Relaxed structures from a DFT study of Ti substituting for Si at the (101) twin boundary in MnP-type NiSi

They can include metastable forms and reference structures, such as a clean host or a free molecule. Learned potentials proposed many of the starting structures, and made any amorphous part.

A periodic cell (Ni112Si111Ti), relaxed in r2SCAN with the first 40 atoms held:
224
Lattice="6.6893 7.5588 0 -6.6893 7.5588 0 0 0 26.6576" pbc="T T T"
Si -4.18 5.128 0.208
Si 2.509 5.129 0.208
Si -0.836 4.463 0.3
Ni -2.244 6.385 0.345
Ni 0.572 6.385 0.345
Ni 4.445 6.385 0.345
Si -0.836 12.023 0.3
Ni 0.572 13.943 0.345
Ni -2.636 4.137 1.7
Ni 0.964 4.137 1.699
Ni -2.636 11.696 1.7
Ni 0.964 11.696 1.699
Si 0.841 1.821 1.822
Ni -4.182 7.773 1.778
Ni 2.507 7.773 1.778
Si -2.514 9.378 1.822
Si 0.841 9.38 1.822
Si 4.175 9.378 1.822
Ni -0.835 7.816 1.908
Ni 5.854 7.816 1.908
Ni -0.835 4.036 24.75
Ni -0.835 11.595 24.75
Si -2.514 5.599 24.836
Si 0.841 5.6 24.835
Si 4.175 5.599 24.836
Si 0.841 13.159 24.835
Ni 2.507 3.994 24.88
Ni 2.507 11.553 24.88
Ni -5.725 7.917 24.958
Ni -2.636 7.916 24.958
Ni 0.964 7.916 24.958
Ni 4.053 7.916 24.958
Ni -2.244 2.605 26.313
Ni 0.572 2.605 26.313
Ni -2.244 10.165 26.313
Ni 0.572 10.164 26.313
Si -0.836 8.243 26.357
Si 5.853 8.243 26.357
Si -4.18 8.908 26.449
Si 2.509 8.908 26.449
Si -2.507 6.303 2.584
Si 0.832 6.302 2.587
Si 4.183 6.303 2.584
Si 0.831 13.86 2.585
Si -0.836 4.369 3.2
Si -0.837 11.925 3.192
Si 2.507 4.404 3.321
Si 2.508 11.961 3.314
Si -4.185 8.862 3.827
Si 2.512 8.861 3.826
Si -0.834 1.303 3.882
Si -0.842 8.861 3.883
Ni -2.501 2.866 4.029
Ni 0.829 2.869 4.028
Ni -2.509 10.424 4.029
Ni 0.83 10.421 4.021
Ni -4.182 6.609 4.132
Ni -0.839 6.575 4.141
Ni 2.509 6.61 4.135
Ni -0.838 14.132 4.138
Ni 0.843 8.211 5.444
Ni -0.828 4.376 5.514
Ni -5.848 8.221 5.458
Ni -2.524 8.212 5.453
Ni 4.187 8.211 5.454
Ni -0.834 11.922 5.498
Ni 2.51 11.921 5.54
Ni 2.501 4.377 5.555
Si -2.506 5.946 5.684
Si 4.182 5.944 5.683
Si 0.835 5.961 5.698
Si 0.836 13.519 5.687
Si -2.505 2.859 6.3
Si 0.833 2.864 6.303
Si -2.508 10.419 6.299
Si 0.833 10.411 6.284
Si -0.824 0.938 7.031
Si -4.193 8.503 7.035
Si -0.838 8.482 7.007
Si 2.51 8.488 7.012
Si -4.209 5.39 7.636
Si -0.812 12.941 7.621
Si -0.84 5.41 7.678
Si 2.51 5.416 7.691
Ni -5.857 6.98 7.837
Ni -2.535 6.977 7.779
Ni 0.835 7.003 7.833
Ni 4.205 6.976 7.779
Ni -0.823 10.678 7.85
Ni -0.842 3.142 7.872
Ni 2.513 3.144 7.877
Ni 2.493 10.681 7.854
Ni -2.577 4.722 9.185
Ni 0.835 4.778 9.187
Ni -2.436 12.281 9.185
Ni 0.833 12.29 9.2
Ni -4.181 8.48 9.31
Ni -0.918 8.464 9.261
Ni 2.59 8.466 9.26
Ni 5.855 8.48 9.31
Si 0.836 2.481 9.444
Si 0.835 9.927 9.437
Si -2.52 10.057 9.493
Si 4.193 10.057 9.492
Si -2.501 6.913 10.014
Si 4.174 6.915 10.014
Si -5.854 6.977 10.151
Ti 0.839 6.974 10.324
Si -0.907 4.998 10.729
Si 2.58 4.996 10.729
Si -4.218 5.032 10.764
Si -0.799 12.592 10.766
Ni 0.835 3.556 11.405
Ni 0.835 11.027 11.42
Si -0.844 1.972 11.508
Si -4.175 9.532 11.509
Si -0.837 9.466 11.475
Si 2.508 9.467 11.476
Ni -2.544 3.554 11.571
Ni -4.031 7.194 11.645
Ni 5.702 7.194 11.647
Ni -2.472 11.113 11.572
Ni -1.107 7.192 11.744
Ni 2.782 7.193 11.748
Ni -0.566 4.951 12.981
Ni 2.237 4.951 12.981
Si -5.853 6.889 13.015
Ni -0.511 12.486 13.002
Ni 2.184 12.486 13.001
Si 0.837 6.891 13.062
Si -2.563 6.074 13.159
Si 4.234 6.07 13.159
Si -2.512 9.931 13.546
Si 4.184 9.931 13.546
Si 0.836 3.107 13.619
Si 0.837 10.626 13.648
Ni -0.545 1.185 13.672
Ni -4.472 8.743 13.672
Ni -0.57 8.733 13.694
Ni 2.242 8.734 13.695
Ni -0.965 3.418 15.025
Ni 2.636 3.417 15.027
Ni -0.971 10.97 15.034
Ni 2.644 10.97 15.036
Ni -2.517 7.333 15.091
Ni 4.188 7.333 15.091
Si -4.188 5.728 15.166
Si -0.841 5.735 15.155
Si 2.511 5.734 15.155
Ni -5.854 7.295 15.237
Si -0.831 13.286 15.167
Ni 0.836 7.301 15.252
Si -0.832 1.253 15.911
Si -4.185 8.81 15.912
Si -0.843 8.808 15.928
Si 2.516 8.808 15.928
Si 0.835 3.191 16.52
Si 0.836 10.746 16.52
Si -2.501 3.154 16.648
Si -2.513 10.712 16.648
Si -2.508 6.26 17.158
Si 0.836 6.255 17.227
Si 4.182 6.26 17.158
Si 0.836 13.817 17.222
Ni -0.832 4.695 17.357
Ni 2.506 4.695 17.357
Ni -0.833 12.251 17.355
Ni 2.506 12.252 17.355
Ni 0.835 0.986 17.467
Ni -2.514 8.507 17.468
Ni 0.836 8.541 17.471
Ni 4.19 8.507 17.467
Ni 0.833 3.196 18.83
Ni -4.177 6.909 18.786
Ni -0.845 6.906 18.791
Ni 2.516 6.91 18.786
Ni 5.847 6.906 18.79
Ni 0.834 10.753 18.827
Ni -2.508 3.199 18.875
Ni -2.509 10.757 18.875
Si -0.835 1.608 19.026
Si -4.185 9.175 19.012
Si -0.837 9.167 19.023
Si 2.508 9.175 19.01
Si -0.833 4.702 19.631
Si 2.506 4.708 19.626
Si -0.832 12.26 19.629
Si 2.504 12.266 19.625
Si -5.857 6.634 20.359
Si -2.507 6.63 20.363
Si 0.833 6.636 20.357
Si 4.184 6.63 20.363
Si 0.836 2.172 20.965
Si -2.507 9.722 20.979
Si 0.836 9.73 20.964
Si 4.182 9.722 20.979
Ni -4.182 8.141 21.115
Ni 2.509 8.14 21.114
Ni -2.515 4.429 21.202
Ni 0.842 4.433 21.198
Ni -0.834 8.142 21.155
Ni 5.856 8.142 21.156
Ni -2.514 11.987 21.202
Ni 0.842 11.99 21.199
Ni -0.836 2.793 22.519
Ni -4.183 10.387 22.524
Ni -0.835 10.351 22.518
Ni 2.506 10.387 22.524
Ni -5.86 6.643 22.631
Ni -2.505 6.642 22.63
Ni 0.83 6.643 22.63
Ni 4.185 6.642 22.63
Si -4.182 5.08 22.829
Si -0.837 5.079 22.773
Si 2.507 5.08 22.829
Si -0.836 12.638 22.773
Si -4.182 8.181 23.343
Si 2.507 8.18 23.342
Si -0.836 8.145 23.464
Si 5.853 8.146 23.465
Si 0.832 2.522 24.073
Si -2.506 10.082 24.073
Si 0.832 10.08 24.073
Si 4.183 10.082 24.073

A periodic cell (Ni112Si111Ti), relaxed in r2SCAN with the first 40 atoms held:
224
Lattice="6.6893 7.5588 0 -6.6893 7.5588 0 0 0 26.6576" pbc="T T T"
Si -4.18 5.128 0.208
Si 2.509 5.129 0.208
Si -0.836 4.463 0.3
Ni -2.244 6.385 0.345
Ni 0.572 6.385 0.345
Ni 4.445 6.385 0.345
Si -0.836 12.023 0.3
Ni 0.572 13.943 0.345
Ni -2.636 4.137 1.7
Ni 0.964 4.137 1.699
Ni -2.636 11.696 1.7
Ni 0.964 11.696 1.699
Si 0.841 1.821 1.822
Ni -4.182 7.773 1.778
Ni 2.507 7.773 1.778
Si -2.514 9.378 1.822
Si 0.841 9.38 1.822
Si 4.175 9.378 1.822
Ni -0.835 7.816 1.908
Ni 5.854 7.816 1.908
Ni -0.835 4.036 24.75
Ni -0.835 11.595 24.75
Si -2.514 5.599 24.836
Si 0.841 5.6 24.835
Si 4.175 5.599 24.836
Si 0.841 13.159 24.835
Ni 2.507 3.994 24.88
Ni 2.507 11.553 24.88
Ni -5.725 7.917 24.958
Ni -2.636 7.916 24.958
Ni 0.964 7.916 24.958
Ni 4.053 7.916 24.958
Ni -2.244 2.605 26.313
Ni 0.572 2.605 26.313
Ni -2.244 10.165 26.313
Ni 0.572 10.164 26.313
Si -0.836 8.243 26.357
Si 5.853 8.243 26.357
Si -4.18 8.908 26.449
Si 2.509 8.908 26.449
Si -2.502 6.304 2.581
Si 0.832 6.301 2.585
Si 4.181 6.303 2.586
Si 0.829 13.862 2.582
Si -0.838 4.367 3.188
Si -0.834 11.927 3.186
Si 2.507 4.4 3.327
Si 2.508 11.965 3.308
Si -4.18 8.875 3.823
Si 2.506 8.856 3.824
Si -0.83 1.301 3.889
Si -0.842 8.86 3.89
Ni -2.506 2.862 4.014
Ni 0.827 2.873 4.039
Ni -2.501 10.432 4.039
Ni 0.831 10.422 4.014
Ni -4.182 6.618 4.124
Ni -0.836 6.574 4.139
Ni 2.504 6.603 4.136
Ni -0.835 14.135 4.138
Ni 0.845 8.205 5.449
Ni 4.171 8.202 5.442
Ni -0.853 4.365 5.493
Ni -5.824 8.242 5.47
Ni -2.532 8.238 5.465
Ni -0.812 11.926 5.489
Ni 2.508 11.928 5.53
Ni 2.507 4.371 5.569
Si 0.833 5.95 5.702
Si 4.184 5.94 5.683
Si -2.524 5.967 5.667
Si 0.856 13.536 5.677
Si 0.831 2.886 6.328
Si -2.499 10.441 6.322
Si 0.86 10.397 6.279
Si 4.155 10.392 6.272
Si -0.834 8.493 7.025
Si 2.504 8.461 7.039
Si 5.858 8.49 7.016
Si -4.181 8.556 7.065
Si -4.183 5.388 7.649
Si -0.912 5.411 7.571
Si -0.753 12.975 7.564
Si 2.502 5.42 7.691
Ni -0.901 3.123 7.841
Ni -5.81 7.008 7.828
Ni -2.549 7.009 7.78
Ni 0.8 6.977 7.824
Ni 4.21 6.978 7.775
Ni -0.782 10.682 7.842
Ni 2.514 10.687 7.869
Ni 2.519 3.187 7.956
Ni 0.631 4.789 9.146
Ni -2.288 12.315 9.12
Ni -2.499 4.738 9.205
Ni 0.832 12.337 9.2
Ni 2.496 8.44 9.31
Ni -4.174 8.547 9.339
Ni -0.849 8.493 9.313
Ni 5.862 8.477 9.295
Si 0.85 10.031 9.445
Si 0.801 2.526 9.456
Si 4.161 10.028 9.493
Si -2.479 10.111 9.563
Si 4.221 6.935 10.018
Si -2.529 6.959 10.008
Si -5.829 7.007 10.141
Si 0.784 6.969 10.157
Ti 2.522 4.845 10.547
Si -4.179 5.062 10.755
Si -0.88 5.071 10.796
Si -0.791 12.623 10.787
Ni 0.865 11.071 11.427
Si -0.913 1.909 11.491
Ni 0.686 3.513 11.469
Si -0.795 9.498 11.521
Si 2.515 9.474 11.501
Ni -2.529 3.545 11.567
Ni 2.626 7.135 11.601
Ni -4.04 7.259 11.636
Si -4.178 9.655 11.564
Ni -1.023 7.219 11.66
Ni 5.747 7.197 11.659
Ni -2.373 11.148 11.696
Ni 2.139 4.908 12.983
Ni -0.604 4.961 13.024
Si 4.149 5.987 13.009
Si -5.829 6.886 13.034
Si 0.828 6.856 12.995
Ni -0.496 12.502 13.015
Ni 2.237 12.513 12.994
Si -2.537 6.205 13.138
Si 4.166 9.905 13.547
Si -2.492 9.865 13.613
Si 0.861 10.64 13.646
Ni -0.546 1.18 13.666
Si 0.805 3.101 13.683
Ni -0.531 8.706 13.689
Ni 2.219 8.7 13.663
Ni -4.476 8.754 13.688
Ni -1.008 3.41 15.038
Ni 2.624 3.401 15.049
Ni 4.175 7.295 15.012
Ni -0.946 10.965 15.033
Ni 2.662 10.968 15.031
Si 2.521 5.705 15.148
Ni -2.513 7.365 15.107
Si -4.175 5.736 15.162
Si -0.858 5.736 15.177
Ni -5.858 7.297 15.243
Ni 0.853 7.264 15.229
Si -0.842 13.281 15.157
Si -0.856 1.231 15.902
Si -4.195 8.806 15.936
Si -0.813 8.799 15.922
Si 2.518 8.787 15.899
Si 0.812 3.186 16.527
Si 0.853 10.738 16.522
Si -2.499 10.708 16.641
Si -2.517 3.133 16.666
Si 4.182 6.249 17.128
Si 0.84 6.24 17.215
Si -2.511 6.262 17.162
Si 0.831 13.812 17.219
Ni -0.843 4.689 17.365
Ni 2.51 4.681 17.357
Ni -0.827 12.245 17.355
Ni 2.506 12.253 17.36
Ni 0.815 0.98 17.472
Ni -2.501 8.508 17.468
Ni 0.851 8.53 17.467
Ni 4.178 8.488 17.463
Ni 0.827 3.19 18.833
Ni -4.18 6.907 18.786
Ni -0.837 6.9 18.791
Ni 2.519 6.9 18.783
Ni 5.837 6.899 18.788
Ni 0.839 10.749 18.83
Ni -2.514 3.196 18.885
Ni -2.505 10.748 18.871
Si -0.845 1.602 19.029
Si -4.187 9.172 19.005
Si -0.828 9.16 19.021
Si 2.508 9.165 19.014
Si -0.833 4.7 19.636
Si 2.508 4.699 19.623
Si -0.835 12.255 19.628
Si 2.503 12.268 19.63
Si -5.863 6.633 20.357
Si -2.506 6.63 20.361
Si 0.838 6.629 20.357
Si 4.181 6.621 20.364
Si 0.835 2.167 20.966
Si -2.506 9.716 20.977
Si 0.836 9.727 20.965
Si 4.181 9.719 20.983
Ni -4.183 8.137 21.112
Ni 2.508 8.135 21.116
Ni -2.516 4.427 21.203
Ni 0.844 4.427 21.199
Ni -0.831 8.138 21.155
Ni 5.852 8.138 21.157
Ni -2.513 11.98 21.203
Ni 0.84 11.988 21.198
Ni -0.836 2.791 22.519
Ni -0.836 10.349 22.518
Ni -4.183 10.384 22.524
Ni 2.505 10.385 22.525
Ni -5.861 6.642 22.63
Ni -2.504 6.64 22.629
Ni 0.832 6.641 22.63
Ni 4.184 6.64 22.631
Si -4.183 5.079 22.829
Si -0.836 5.077 22.772
Si 2.508 5.076 22.828
Si -0.838 12.635 22.772
Si -4.182 8.178 23.341
Si 2.507 8.179 23.344
Si -0.836 8.143 23.463
Si 5.853 8.145 23.465
Si 0.832 2.521 24.072
Si -2.506 10.081 24.072
Si 0.831 10.08 24.073
Si 4.183 10.082 24.073

A periodic cell (Ni112Si111Ti), relaxed in r2SCAN with the first 40 atoms held:
224
Lattice="6.6893 7.5588 0 -6.6893 7.5588 0 0 0 26.6576" pbc="T T T"
Si -4.18 5.128 0.208
Si 2.509 5.129 0.208
Si -0.836 4.463 0.3
Ni -2.244 6.385 0.345
Ni 0.572 6.385 0.345
Ni 4.445 6.385 0.345
Si -0.836 12.023 0.3
Ni 0.572 13.943 0.345
Ni -2.636 4.137 1.7
Ni 0.964 4.137 1.699
Ni -2.636 11.696 1.7
Ni 0.964 11.696 1.699
Si 0.841 1.821 1.822
Ni -4.182 7.773 1.778
Ni 2.507 7.773 1.778
Si -2.514 9.378 1.822
Si 0.841 9.38 1.822
Si 4.175 9.378 1.822
Ni -0.835 7.816 1.908
Ni 5.854 7.816 1.908
Ni -0.835 4.036 24.75
Ni -0.835 11.595 24.75
Si -2.514 5.599 24.836
Si 0.841 5.6 24.835
Si 4.175 5.599 24.836
Si 0.841 13.159 24.835
Ni 2.507 3.994 24.88
Ni 2.507 11.553 24.88
Ni -5.725 7.917 24.958
Ni -2.636 7.916 24.958
Ni 0.964 7.916 24.958
Ni 4.053 7.916 24.958
Ni -2.244 2.605 26.313
Ni 0.572 2.605 26.313
Ni -2.244 10.165 26.313
Ni 0.572 10.164 26.313
Si -0.836 8.243 26.357
Si 5.853 8.243 26.357
Si -4.18 8.908 26.449
Si 2.509 8.908 26.449
Si -2.507 6.302 2.584
Si 0.832 6.302 2.585
Si 4.183 6.304 2.587
Si 0.832 13.861 2.584
Si -0.837 4.366 3.193
Si -0.838 11.929 3.2
Si 2.509 4.404 3.321
Si 2.508 11.961 3.314
Si -4.178 8.863 3.825
Si 2.503 8.861 3.827
Si -0.832 1.302 3.882
Si -0.84 8.861 3.883
Ni -2.505 2.862 4.021
Ni 0.834 2.866 4.028
Ni -2.504 10.428 4.028
Ni 0.826 10.425 4.029
Ni -4.182 6.609 4.132
Ni -0.838 6.573 4.138
Ni 2.506 6.61 4.135
Ni -0.835 14.133 4.141
Ni 4.177 8.21 5.444
Ni -0.836 4.362 5.499
Ni -5.835 8.212 5.454
Ni -2.516 8.22 5.458
Ni 0.831 8.211 5.454
Ni -0.842 11.935 5.514
Ni 2.508 11.921 5.54
Ni 2.518 4.377 5.555
Si 0.836 5.945 5.683
Si -2.508 5.959 5.686
Si 4.183 5.96 5.698
Si 0.836 13.504 5.685
Si -2.507 2.851 6.284
Si 0.835 2.86 6.299
Si -2.506 10.422 6.303
Si 0.832 10.417 6.3
Si -4.169 8.503 7.036
Si -0.849 8.497 7.029
Si 2.507 8.487 7.012
Si 5.855 8.481 7.007
Si -4.156 5.39 7.636
Si -0.864 5.381 7.622
Si 2.504 5.417 7.691
Si -0.836 12.968 7.678
Ni -0.851 3.119 7.849
Ni -5.831 6.976 7.78
Ni -2.508 6.979 7.837
Ni 0.807 6.976 7.779
Ni 4.18 7.003 7.833
Ni 2.503 3.144 7.877
Ni -0.832 10.7 7.872
Ni 2.522 10.681 7.855
Ni -2.507 4.73 9.2
Ni 0.764 4.721 9.184
Ni 4.182 4.778 9.187
Ni 0.905 12.28 9.185
Ni -0.756 0.906 9.26
Ni -4.178 8.479 9.31
Ni -0.836 8.479 9.309
Ni 2.424 8.464 9.262
Si 4.179 9.925 9.437
Si -2.508 10.04 9.444
Si 0.847 2.497 9.492
Si 0.823 10.057 9.493
Si -5.861 6.915 10.014
Si 0.84 6.912 10.014
Si -2.508 6.975 10.15
Ti 4.182 6.974 10.324
Si 2.437 4.996 10.728
Si -0.766 12.556 10.729
Si -4.144 5.031 10.765
Si -0.873 5.031 10.766
Ni -2.509 3.467 11.42
Ni -2.51 11.114 11.405
Si -0.836 1.908 11.475
Si -4.188 9.53 11.508
Si -0.83 9.531 11.508
Si 2.506 9.467 11.476
Ni 0.8 3.552 11.571
Ni -4.331 7.193 11.645
Ni -0.687 7.194 11.646
Ni 0.871 11.113 11.572
Ni 2.237 7.192 11.744
Ni 6.124 7.192 11.747
Ni -3.856 4.926 13.001
Ni -1.16 4.927 13.001
Ni 2.777 4.951 12.98
Si -2.509 6.887 13.016
Ni -1.107 12.51 12.981
Si 4.18 6.891 13.062
Si 0.782 6.075 13.159
Si 0.89 13.63 13.159
Si 0.839 2.372 13.546
Si 0.833 9.93 13.547
Si -2.509 3.067 13.648
Si -2.51 10.667 13.62
Ni -3.89 8.743 13.672
Ni -1.128 8.743 13.672
Ni 2.774 8.732 13.694
Ni 5.587 8.733 13.694
Ni -0.701 3.41 15.035
Ni 2.38 3.417 15.026
Ni -0.709 10.976 15.026
Ni 2.374 10.969 15.035
Ni -5.847 7.333 15.091
Ni 0.826 7.333 15.092
Si -4.175 5.728 15.166
Si -0.844 5.727 15.167
Si 2.504 5.735 15.154
Ni -2.509 7.295 15.237
Si -0.834 13.292 15.156
Ni 4.181 7.3 15.253
Si -0.829 1.249 15.927
Si -4.177 8.81 15.912
Si -0.841 8.811 15.911
Si 2.502 8.807 15.928
Si -2.508 3.186 16.52
Si -2.508 10.75 16.52
Si 0.841 3.153 16.648
Si 0.83 10.712 16.648
Si -2.508 6.258 17.222
Si 0.835 6.26 17.158
Si 4.181 6.254 17.227
Si 0.836 13.819 17.158
Ni -0.839 4.692 17.355
Ni 2.512 4.695 17.357
Ni -0.84 12.253 17.357
Ni 2.512 12.252 17.355
Ni -5.847 8.507 17.467
Ni -2.507 8.546 17.467
Ni 0.827 8.507 17.467
Ni 4.183 8.541 17.471
Ni -2.509 3.194 18.827
Ni -4.187 6.909 18.786
Ni -0.832 6.906 18.791
Ni 2.5 6.909 18.786
Ni 5.861 6.906 18.791
Ni -2.509 10.755 18.83
Ni 0.834 3.198 18.875
Ni 0.834 10.757 18.875
Si -0.837 1.607 19.023
Si -4.179 9.175 19.012
Si -0.841 9.167 19.025
Si 2.507 9.174 19.01
Si -0.841 4.701 19.629
Si 2.511 4.708 19.626
Si -0.839 12.26 19.63
Si 2.512 12.266 19.624
Si -5.855 6.629 20.363
Si -2.506 6.634 20.359
Si 0.832 6.629 20.363
Si 4.184 6.636 20.358
Si 0.836 2.163 20.979
Si -2.507 9.731 20.966
Si 0.836 9.722 20.979
Si 4.182 9.73 20.964
Ni -4.179 8.141 21.115
Ni 2.51 8.14 21.114
Ni -2.514 4.431 21.198
Ni 0.841 4.428 21.202
Ni -0.837 8.142 21.156
Ni 5.853 8.141 21.155
Ni -2.514 11.991 21.198
Ni 0.842 11.987 21.202
Ni -0.839 2.792 22.518
Ni -4.18 10.387 22.524
Ni -0.839 10.351 22.519
Ni 2.51 10.387 22.524
Ni -5.859 6.642 22.63
Ni -2.505 6.642 22.631
Ni 0.83 6.642 22.63
Ni 4.185 6.642 22.63
Si -4.181 5.079 22.829
Si -0.837 5.079 22.773
Si 2.508 5.08 22.829
Si -0.837 12.638 22.773
Si -4.181 8.181 23.343
Si 2.509 8.18 23.342
Si -0.837 8.145 23.465
Si 5.852 8.145 23.464
Si 0.832 2.522 24.072
Si -2.506 10.081 24.074
Si 0.832 10.081 24.072
Si 4.183 10.081 24.073

A slab (Ni112Si111Ti), relaxed in r2SCAN with the first 40 atoms held:
224
Lattice="6.6893 7.5588 0 -6.6893 7.5588 0 0 0 38.27" pbc="T T F"
Ni -0.835 4.032 16.086
Ni -0.835 11.591 16.086
Ni 2.51 3.987 16.232
Si -2.513 5.596 16.167
Si 0.843 5.596 16.166
Si 4.176 5.596 16.167
Ni 2.51 11.546 16.232
Si 0.843 13.155 16.166
Ni -5.717 7.916 16.297
Ni -2.641 7.917 16.297
Ni 0.972 7.916 16.297
Ni 4.048 7.916 16.297
Ni -2.233 2.606 17.647
Ni 0.563 2.605 17.648
Ni -2.233 10.165 17.647
Ni 0.563 10.163 17.648
Si -0.835 8.24 17.679
Si 5.854 8.24 17.679
Si -4.179 8.942 17.774
Si 2.51 8.942 17.774
Si -4.178 5.164 18.203
Si 2.511 5.164 18.203
Si -0.835 4.461 18.295
Ni -2.232 6.383 18.331
Ni 0.562 6.382 18.329
Ni 4.457 6.383 18.331
Si -0.835 12.02 18.295
Ni 0.562 13.941 18.329
Ni -2.638 4.144 19.686
Ni 0.971 4.143 19.681
Ni -2.638 11.704 19.686
Ni 0.971 11.702 19.681
Si 0.845 1.825 19.814
Ni -4.18 7.777 19.752
Ni 2.509 7.777 19.752
Si -2.514 9.383 19.81
Si 0.845 9.383 19.814
Si 4.175 9.383 19.81
Ni -0.833 7.823 19.89
Ni 5.856 7.823 19.89
Ni -0.835 3.483 6.493
Ni 2.509 3.48 6.497
Si -4.18 5.721 6.549
Si 2.511 5.721 6.549
Ni -5.849 7.279 6.548
Ni -2.512 7.28 6.549
Ni 0.842 7.279 6.548
Ni 4.18 7.279 6.549
Ni -0.835 11.04 6.493
Ni 2.509 11.039 6.497
Si -0.835 5.726 6.551
Si -0.835 13.283 6.55
Si -0.835 1.274 7.085
Si -4.181 8.832 7.094
Si -0.836 8.831 7.086
Si 2.51 8.832 7.095
Si -2.506 3.148 7.88
Si 0.835 3.148 7.88
Si -2.506 10.706 7.88
Si 0.835 10.706 7.88
Si -2.507 6.268 8.539
Si 0.837 6.268 8.538
Si 4.184 6.268 8.539
Si 0.837 13.827 8.539
Ni -0.835 4.716 8.748
Ni 2.51 4.717 8.748
Ni -0.835 12.275 8.749
Ni 2.509 12.276 8.748
Ni 0.831 0.975 8.788
Ni -2.503 8.533 8.788
Ni 0.832 8.533 8.789
Ni 4.188 8.533 8.788
Ni -4.18 6.922 10.15
Ni 2.51 6.922 10.15
Ni -2.508 3.211 10.178
Ni 0.836 3.211 10.178
Ni -0.835 6.919 10.156
Ni 5.854 6.919 10.156
Ni -2.508 10.77 10.178
Ni 0.836 10.77 10.178
Si -0.837 1.619 10.32
Si -4.181 9.183 10.303
Si -0.837 9.178 10.32
Si 2.508 9.183 10.303
Si -0.834 4.714 10.988
Si 2.511 4.719 10.983
Si -0.834 12.272 10.988
Si 2.511 12.278 10.983
Si -5.854 6.637 11.705
Si -2.505 6.638 11.705
Si 0.835 6.638 11.704
Si 4.184 6.638 11.705
Si 0.837 2.176 12.283
Si -2.505 9.734 12.283
Si 0.837 9.735 12.283
Si 4.184 9.734 12.283
Ni -4.18 8.157 12.445
Ni 2.51 8.157 12.445
Ni -0.834 8.156 12.487
Ni 5.856 8.156 12.488
Ni -2.512 4.43 12.55
Ni 0.845 4.431 12.551
Ni -2.512 11.989 12.551
Ni 0.845 11.99 12.551
Ni -0.836 2.787 13.849
Ni -0.836 10.346 13.848
Ni -4.18 10.383 13.854
Ni 2.509 10.383 13.854
Ni -5.858 6.643 13.975
Ni -2.504 6.643 13.975
Ni 0.832 6.643 13.975
Ni 4.186 6.643 13.975
Si -0.836 5.077 14.112
Si -0.836 12.636 14.112
Si -4.18 5.074 14.173
Si 2.51 5.074 14.173
Si -4.18 8.181 14.673
Si 2.51 8.181 14.674
Si -0.835 8.146 14.798
Si 5.854 8.145 14.798
Si 0.835 2.522 15.406
Si -2.506 10.081 15.405
Si 0.835 10.081 15.405
Si 4.183 10.08 15.405
Si -2.505 6.311 20.572
Si 0.836 6.307 20.57
Si 4.185 6.31 20.573
Si 0.832 13.866 20.569
Si -0.832 4.372 21.174
Si -0.834 11.93 21.18
Si 2.508 4.407 21.306
Si 2.508 11.967 21.302
Si -4.181 8.862 21.811
Si 2.51 8.863 21.809
Si -0.831 1.303 21.868
Si -0.837 8.865 21.87
Ni -2.501 2.869 22.003
Ni 0.833 2.868 22.01
Ni -2.506 10.427 22.015
Ni 0.832 10.428 22.007
Ni -4.185 6.612 22.122
Ni -0.831 6.578 22.125
Ni 2.509 6.612 22.124
Ni -0.834 14.134 22.127
Ni -5.845 8.217 23.449
Ni -2.516 8.22 23.44
Ni 0.847 8.222 23.443
Ni 4.18 8.212 23.43
Ni -0.828 4.374 23.481
Ni 2.506 4.374 23.537
Ni -0.828 11.931 23.487
Ni 2.507 11.939 23.53
Si 4.187 5.944 23.675
Si -2.505 5.956 23.663
Si 0.84 5.968 23.69
Si 0.832 13.521 23.692
Si -2.502 2.855 24.261
Si 0.838 2.861 24.282
Si -2.509 10.419 24.286
Si 0.832 10.424 24.281
Si -4.189 8.497 25.027
Si -0.825 8.506 25.007
Si 2.513 8.497 25.006
Si 5.854 8.494 25.009
Si -4.163 5.425 25.638
Si -0.829 5.413 25.596
Si -0.832 12.951 25.64
Si 2.482 5.403 25.661
Ni -0.846 3.15 25.832
Ni -5.861 6.988 25.829
Ni -2.492 7.01 25.764
Ni 0.832 6.992 25.839
Ni 4.182 6.981 25.756
Ni -0.845 10.701 25.848
Ni 2.527 10.714 25.832
Ni 2.508 3.14 25.86
Ni 4.161 4.711 27.171
Ni -2.455 4.765 27.176
Ni 0.759 4.802 27.218
Ni 0.88 12.376 27.185
Ni -4.234 8.484 27.298
Ni -0.805 8.509 27.286
Ni 2.542 8.456 27.262
Ni 5.847 8.47 27.283
Si 0.805 2.51 27.409
Si 0.889 10.064 27.368
Si 4.183 10.068 27.443
Si -2.516 10.032 27.507
Si 4.175 6.882 27.985
Si -2.478 7.012 27.993
Si -5.862 6.976 28.194
Si 0.763 7.038 28.214
Si 2.465 5.046 28.735
Si -4.077 5.169 28.748
Si -0.845 12.52 28.734
Si -0.88 5.038 28.837
Ni 1.088 11.182 29.34
Si -0.889 1.973 29.388
Ni 0.822 3.504 29.427
Si -4.223 9.525 29.441
Si 2.519 9.467 29.392
Ni -2.579 3.566 29.59
Ni 2.667 7.18 29.62
Ni 5.647 7.17 29.637
Ti -0.653 9.713 29.614
Ni -2.609 11.125 29.634
Ni -3.938 7.245 29.702
Ni -1.16 7.19 29.788
Si 4.171 5.767 30.876
Ni -0.457 12.471 30.91
Ni -0.447 4.967 31.031
Ni 2.079 5.048 30.972
Si -2.527 5.737 31.047
Si -5.931 6.944 31.045
Si 0.791 6.939 31.014
Ni 2.077 12.659 31.012
Si -2.555 8.993 31.176
Ni -0.418 1.35 31.448
Si 4.14 9.458 31.351
Ni 2.042 8.793 31.471
Ni -4.693 8.775 31.553
Si 0.929 10.727 31.643
Si 0.946 3.171 31.723
Ni -0.384 8.8 31.682
